Simulation summary

wurtzite GaN with Gd on 16.7% of the cation sites, (0001) film at -3% biaxial strain, one quasi-random Ga40Gd8N48 cell by r²SCAN+rVV10 => Q_Bader(Ga), mean 1.65 e, Q_Bader(Gd), mean 1.88 e, Q_Bader(N), mean -1.68 e